DFT results

* Tm$_{2}$Ni$_{2}$Sn [P4/mbm, tetragonal]: DFT (r2SCAN) volume 19 Å³ per atom
* SrCu$_{2}$P$_{2}$ [P4/nmm, tetragonal]: DFT (r2SCAN) plasma frequency 4.59 eV, rms Fermi velocity 6.33 ×10⁵ m/s, resistivity times mean free path 15.8 ×10⁻¹⁶ Ω m², lowest plasma frequency 2.40 eV, highest plasma frequency 5.35 eV, resistivity times mean free path along best axis 11.7 ×10⁻¹⁶ Ω m²
* La$_{2}$Pt$_{3}$ [Immm, orthorhombic]: DFT (r2SCAN) bulk modulus 108 GPa
* Ti$_{4}$WAl$_{3}$ [P4/mmm, tetragonal]: DFT (r2SCAN) net magnetic moment 0.1 μB per atom
* Sr$_{2}$AgZn [P2$_{1}$/m, monoclinic]: DFT (r2SCAN) unscreened plasma energy of free electrons 3.74 eV, least unscreened plasma energy over polarisations 2.87 eV, lowest plasmon 4.28 eV, width of clear window above plasmon 0.00 eV, plasmonic quality −ε1/ε2 at 633 nm 1.1, sunlight absorbed by an opaque piece 29 %
* TaMnRuPt [Pmmm]: DFT (r2SCAN) shear modulus 96.3 GPa, Young's modulus 253 GPa, Poisson ratio 0.32, density 14.8 g/cm³, hydrostatic bulk modulus 224 GPa, universal anisotropy index 0.67
* C$_{28}$H$_{28}$CoN$_{2}$O$_{6}$ [P-1, triclinic]: r2SCAN+rVV10 energy above hull 172 meV/atom, cohesive energy 5.03 eV/atom, density 1.59 g/cm³
* Fe$_{4}$Al$_{2}$C [I4$_{1}$/amd, tetragonal]: DFT (r2SCAN) unscreened plasma energy of free electrons 2.03 eV, lowest plasmon 17.53 eV, sunlight absorbed by an opaque piece 49 %, daylight through a 10 nm film 27 %, mean interband ε2 from 800 to 2500 nm 31
* ScTi3Co2 [Pmc21]: DFT (r2SCAN) net magnetic moment 0.0 μB per atom
* FePd$_{4}$Ag [Pmmm, orthorhombic]: DFT (r2SCAN) unscreened plasma energy of free electrons 5.42 eV, least unscreened plasma energy over polarisations 4.87 eV, plasmonic quality −ε1/ε2 at 633 nm 0.58, sunlight absorbed by an opaque piece 32 %, daylight through a 10 nm film 21 %, width of hyperbolic range 0.00 eV
* CsLiCl$_{2}$F$_{8}$ [C2/m, monoclinic]: hybrid DFT (HSE06) calculated band gap 5.2 eV
* AuCrS4 [P2/m]: DFT (r2SCAN) field gradient Vzz (Cr) -0.66 ×10²¹ V/m², field gradient's asymmetry (Cr) 0.87, quadrupole coupling size (Cr) 2.40 MHz, highest NQR line (Cr) 1.34 MHz